Simulation summary

P_Si at film site 1 (coordinated by 3 Ti and 3 Si) of the a-Ti0.50(Si,Ge)0.50/Si0.5Ge0.5 contact (sample 14)
functional: a tunnelling model on HSE06+SOC
log₁₀(ρ_c in Ω·cm²): -8.91

Σ13(510) grain boundary in molybdenum with oxygen segregated to interstitial site 1
functional: r2SCAN (our DFT code, on a learned potential's structure, mesh ang: 32)
segregation energy per defect: -2.18 eV

substitutional P on Si site 1 of plane 5, with 4 Si nearest neighbors, in sample 2 of an amorphous Hf0.50Si0.50 contact to Si
functional: a tunnelling model on HSE06+SOC
log₁₀(ρ_c in Ω·cm²): -9.49

Σ13(134) GB in Mo
functional: LDA (CP2K, unrelaxed, basis: double-ζ polarised, mesh ang: 28, reach ang: 12, transmission mesh ang: 130)
specific grain boundary resistance: 0.77 fΩ m²

atomic oxygen on the Nb(110) surface following a 30 L O2 exposure at 400 K
functional: BEEF-vdW (VASP)
differential adsorption energy of atomic oxygen at the coverage reached: -3.38 eV
mean ΔE_ads per adsorbed O atom: -4.12 eV

substitutional As on Si site 1 of plane 4, with 4 Si nearest neighbors, in sample 1 of an amorphous Mo0.33Si0.67 contact to Si
functional: r2SCAN (our DFT code, on VASP's structure)
segregation energy relative to the bulk: -0.4 eV
shift in the Schottky barrier for electrons: -0.611 eV

Σ3(111) grain boundary in Ir with O at interstitial site 2
functional: LDA (VASP, on a learned potential's structure, mesh ang: 32, spin orbit: True)
segregation energy per defect: -1.58 eV

a Σ3 twist (110) grain boundary in W with P in hole 1
functional: r²SCAN
GB expansion e_GB: 0.606 angstrom
specific grain boundary resistance: 1.840 fΩ m²

hydrogen atom moving along the P–Si⁴⁺–CH2 linkage, with phosphorus in place of one oxygen atom and CH2 in place of another, in model E of amorphous SiO2 (around site 31, Si–O–Si bond angles of 120° and 120°)
functional: HSE06 (VASP, on relaxed structures, arrangements: 3)
form. energy w.r.t. the atom in c-Si: -2.92 eV

molecular F2(HO)Si-OH
functional: CCSD(T) at the basis limit
silicon–oxygen bond dissociation energy (BDE): 6.064 eV
energy change on reaction with one fluorine atom: -1.129 eV
energy of reaction with the CF radical: -2.155 eV

Σ7 (123) CSL boundary in tungsten with solute N in interstitial void 1
functional: r²SCAN
segregation energy per defect: -2.52 eV
grain boundary excess energy: 0.38 J m-2
GB expansion e_GB: 0.412 angstrom
specific grain boundary resistance: 1.699 fΩ m²

Si migration along the Si³⁺–Ge–Si⁴⁺ path (Ge replacing O) at the Si(001)/SiO2 interface (model A, across-type path 1, Si–O–Si angle 118°)
functional: PET-MAD (a learned potential)
energy difference for the hop (final minus initial): -0.620 eV

a Σ9(221) grain boundary in Cu with O in hole 2, in a 2-fold cell
functional: r2SCAN (CP2K, on a learned potential's structure, mesh ang: 28, transmission mesh ang: 130)
specific grain boundary resistance: 0.542 fΩ m²

O2 on the oxygen-precovered (111) surface of rhodium (3/4 monolayer O)
functional: BEEF-vdW (Quantum ESPRESSO, free layers: 2, k points: 12, layers: 4)
energy barrier for O2 dissociation: 1.25 eV
ΔE for dissociative adsorption of O2: -0.89 eV
Φ before O2 adsorption: 6.86 eV

Ru(11-24) GB with C_i at site 3
functional: r²SCAN
segregation energy per defect: -0.4 eV
grain boundary excess energy: 1.74 J m-2
GB expansion e_GB: 0.546 angstrom
specific grain boundary resistance: 0.655 fΩ m²

a-Ti0.62(Si,Ge)0.38/Si0.5Ge0.5 interface model 2 with Al_Ge in plane 3 (site 4, first shell of 3 Ge and 1 Si)
functional: a tunnelling model on HSE06+SOC
log₁₀(ρ_c in Ω·cm²): -9.28